Calculated properties

gaseous SnClBr⁻, doublet, anion of: bromochlorotin / ωB97X-D3(BJ) / Hirshfeld partial charge on tin: -0.16 e / Hirshfeld partial charge on chlorine: -0.42 e / Hirshfeld partial charge on bromine: -0.42 e / Hirshfeld Nα − Nβ for the Sn atom: 0.88 / Hirshfeld Nα − Nβ for the Cl atom: 0.06 / Hirshfeld Nα − Nβ for the Br atom: 0.06
gaseous SnMe3(OSiMe3), name: trimethyl(trimethylsiloxo)tin / ωB97X-D3(BJ) / Hirshfeld partial charge on tin: 0.61 e / Hirshfeld charge per methyl ligand: -0.10 e / Hirshfeld charge on the trimethylsiloxo ligand: -0.30 e
gaseous SnCl4(PMe3)⁻, doublet, anion of: tetrachloro(trimethylphosphine)tin / ωB97X-D3(BJ) / Hirshfeld partial charge on tin: 0.28 e / Hirshfeld charge on each Cl atom: -0.37 e / Hirshfeld charge on the trimethylphosphine ligand: 0.19 e / Hirshfeld Nα − Nβ for the Sn atom: 0.48 / lowest Hirshfeld spin population on a single Cl atom: 0.12 / maximum Hirshfeld atomic spin population for Cl: 0.13
gaseous SnMe3(SMe), name: (methanethiolato)trimethyltin / ωB97X-D3(BJ) / Hirshfeld partial charge on tin: 0.49 e / Hirshfeld charge per methyl ligand: -0.11 e / Hirshfeld charge on the methanethiolato ligand: -0.17 e
gaseous Sn(NMe2)⁺, singlet, cation of: (dimethylamido)tin / ωB97X-D3(BJ) / Hirshfeld partial charge on tin: 0.88 e / Hirshfeld charge on the NMe2 ligand: 0.11 e
gaseous SnF⁺, singlet, cation of: tin monofluoride / ωB97X-D3(BJ) / Hirshfeld partial charge on tin: 1.22 e / Hirshfeld partial charge on fluorine: -0.22 e
gaseous SnF2I⁺, singlet, cation of: difluoroiodotin / ωB97X-D3(BJ) / Hirshfeld partial charge on tin: 1.03 e / Hirshfeld charge on each F atom: -0.18 e / Hirshfeld partial charge on iodine: 0.33 e
gaseous SnH2(OMe)⁻, singlet, anion of: dihydrido(methoxo)tin / ωB97X-D3(BJ) / Hirshfeld partial charge on tin: -0.14 e / stockholder (Hirshfeld) charge on each H atom attached solely to the central Sn: -0.19 e / methoxo ligand charge (Hirshfeld): -0.47 e
gaseous SnHCl3⁻, doublet, anion of: trichlorohydridotin / ωB97X-D3(BJ) / Hirshfeld partial charge on tin: 0.28 e / Hirshfeld partial charge on hydrogen: -0.12 e / least positive Hirshfeld partial charge among the chlorine atoms: -0.39 e / Hirshfeld charge of the most positive chlorine atom: -0.38 e / Hirshfeld Nα − Nβ for the Sn atom: 0.46 / Hirshfeld Nα − Nβ for the H atom: 0.06
gaseous SnMeF2⁻, singlet, anion of: difluoro(methyl)tin / ωB97X-D3(BJ) / Hirshfeld partial charge on tin: 0.12 e / Hirshfeld charge on the CH₃ ligand: -0.30 e / Hirshfeld charge on each F atom: -0.41 e
gaseous SnH2(NH2)⁺, singlet, cation of: amidodihydridotin / ωB97X-D3(BJ) / Hirshfeld partial charge on tin: 0.91 e / stockholder (Hirshfeld) charge on each H atom attached solely to the central Sn: 0.02 e / stockholder (Hirshfeld) charge on the amido ligand: 0.05 e
gaseous SnCl3(dmae)⁺, doublet, rearranged, cation of: trichloro(2-dimethylaminoethoxo)tin / ωB97X-D3(BJ) / Hirshfeld partial charge on tin: 0.64 e / least positive Hirshfeld partial charge among the chlorine atoms: -0.14 e / Hirshfeld charge of the most positive chlorine atom: -0.09 e / Hirshfeld Nα − Nβ for the Sn atom: 0.00 / Hirshfeld ρs per Cl atom: 0.00